Task: estimate the r²SCAN+rVV10 result for Mg2Pt3In (P4/mmm).
Answer: net spin moment 0.0 μB per atom

Task: estimate the r²SCAN+rVV10 result for CuGdS2 (P2_1/c).
Answer: elongation of the equilibrium crystal shape 1.05, flatness of the Wulff polyhedron 1.17, area fraction of the dominant facet family in the Wulff shape 30 %, Wulff-averaged surface energy 0.81 J/m², energy of formation for a particle 5 nanometres in size -1.491 eV per atom and sphericity Ψ of the equilibrium particle shape 0.91

Task: estimate the RPBE result for the (121) surface of GdNiO3 (Pnma).
Answer: oxygen adsorption energy calculated with the RPBE functional 1.216 eV, ΔE_OOH* (RPBE) 3.14 eV and RPBE adsorption energy difference ΔE_O − ΔE_OOH -1.92 eV

Q: What does HSE06 give for Bi2BaO4 (C2/m)?
A: The calculated minimum direct band gap is 3.74 eV and the calculated band gap with SOC is 3.57 eV.